Ag(111) (clean surface), ordered monolayer of the phosphonic acid C2H7O3P (R-PO(OH)2 → RPO3H* + ½ H2, R = ethyl), 2-molecule cell, 3.97 molecules/nm² | rev-vdW-DF2 (remark: this kind of calculation missed its lab check) | ML thickness (top atom of uncoated substrate to top atom of film, leaving out H) 5.1 angstrom
(2×1)-reconstructed Ge(100) surface with each dimer atom capped by a single H, ordered monolayer of the alkene C13H26O (Ge-H* + R-CH=CH2 → Ge-CH2CH2R*, R = 11-hydroxyundecyl), 1-molecule cell, 3.13 molecules/nm² | rev-vdW-DF2 (remark: this kind of calculation missed its lab check) | ML thickness (top atom of uncoated substrate to top atom of film, leaving out H) 10.3 angstrom
adsorbate-free monoclinic ZrO$_2$(001) surface, ordered monolayer of the alcohol C12H26O (R-OH → RO* + H*, R = dodecyl, H* on a surface anion), 1-molecule cell, 3.73 molecules/nm² | rev-vdW-DF2 (remark: this kind of calculation missed its lab check) | ML thickness (top atom of uncoated substrate to top atom of film, leaving out H) 10.9 angstrom
clean wurtzite ZnO(10-10), ordered monolayer of the carboxylic acid C7HF5O2 (R-COOH → RCOO* + H*, R = pentafluorophenyl, H* on a surface anion), 2-molecule cell, 2.39 molecules/nm² | rev-vdW-DF2 (remark: this kind of calculation missed its lab check) | ML thickness (top atom of uncoated substrate to top atom of film, leaving out H) 5.0 angstrom
Cu(100) (clean surface), ordered monolayer of the carboxylic acid C7H5F9O2 (R-COOH → RCOO* + ½ H2, R = 1H,1H,2H,2H-perfluorohexyl), 1-molecule cell, 2.63 molecules/nm² | rev-vdW-DF2 (remark: this kind of calculation missed its lab check) | ML thickness (top atom of uncoated substrate to top atom of film, leaving out H) 8.2 angstrom
hydroxylated rutile SnO2(110), with 4.7 terminal OH and 4.7 bridging OH per nm², ordered monolayer of the aminosilane C12H29NSi (O-H* + R-SiMe2(NMe2) → O-SiMe2R* + HNMe2, R = octyl), 2-molecule cell, 3.11 molecules/nm² | rev-vdW-DF2 (remark: this kind of calculation missed its lab check; sensitive to the slab's thickness) | ML thickness (top atom of uncoated substrate to top atom of film, leaving out H) 10.8 angstrom
Ta(110) (clean surface), ordered monolayer of the phosphonic acid C10H6F17O3P (R-PO(OH)2 → RPO3* + H2, R = 1H,1H,2H,2H-perfluorodecyl), 1-molecule cell, 3.26 molecules/nm² | rev-vdW-DF2 (remark: this kind of calculation missed its lab check) | ML thickness (top atom of uncoated substrate to top atom of film, leaving out H) 14.4 angstrom
bare rutile GeO2(110), ordered monolayer of the carboxylic acid C7H6O2 (R-COOH → RCOO* + H*, R = phenyl, H* on a surface anion), 4.2 molecules per nm², 3 per cell | rev-vdW-DF2 (remark: this kind of calculation missed its lab check; sensitive to the slab's thickness) | ML thickness (top atom of uncoated substrate to top atom of film, leaving out H) 5.4 angstrom
bare θ-TaN(0001), ending in Ta, ordered monolayer of the amine C8H19N (R-NH2 → RNH2*, R = octyl), 1-molecule cell, 4.48 molecules/nm² | rev-vdW-DF2 (remark: this kind of calculation missed its lab check) | ML thickness (top atom of uncoated substrate to top atom of film, leaving out H) 10.8 angstrom
bare WC(0001), ending in W, ordered monolayer of the thiol C10H5F17S (R-SH → RS* + ½ H2, R = 1H,1H,2H,2H-perfluorodecyl), 1-molecule cell, 2.73 molecules/nm² | rev-vdW-DF2 (remark: this kind of calculation missed its lab check) | ML thickness (top atom of uncoated substrate to top atom of film, leaving out H) 11.7 angstrom
bare MgO(100) surface, ordered monolayer of the thiol C12H26S (R-SH → RS* + H*, R = dodecyl, H* on a surface anion), 2-molecule cell, 4.55 molecules/nm² | rev-vdW-DF2 (remark: this kind of calculation missed its lab check; protons moved, so the layer isn't quite the equation's product) | ML thickness (top atom of uncoated substrate to top atom of film, leaving out H) 14.7 angstrom
bare TiC(100), ordered monolayer of the phosphonic acid C8H19O3P (R-PO(OH)2 → RPO3H* + ½ H2, R = octyl), 4.29 molecules per nm², 2 per cell | rev-vdW-DF2 (remark: this kind of calculation missed its lab check) | ML thickness (top atom of uncoated substrate to top atom of film, leaving out H) 10.8 angstrom
bare NiAl(110), ordered monolayer of the thiol C11H24S (R-SH → RS* + ½ H2, R = undecyl), 4.33 molecules per nm², 1 per cell | rev-vdW-DF2 (remark: this kind of calculation missed its lab check) | ML thickness (top atom of uncoated substrate to top atom of film, leaving out H) 12.2 angstrom
bare hexagonal La$_2$O$_3$(0001), ordered monolayer of the amine C12H27N (R-NH2 → RNH2*, R = dodecyl), 2-molecule cell, 4.99 molecules/nm² | rev-vdW-DF2 (remark: this kind of calculation missed its lab check) | ML thickness (top atom of uncoated substrate to top atom of film, leaving out H) 13.7 angstrom
bare TiN(100) surface, ordered monolayer of the phosphonic acid C11H25O4P (R-PO(OH)2 → RPO3H* + ½ H2, R = 11-hydroxyundecyl), 1-molecule cell, 3.74 molecules/nm² | rev-vdW-DF2 (remark: this kind of calculation missed its lab check) | ML thickness (top atom of uncoated substrate to top atom of film, leaving out H) 12.6 angstrom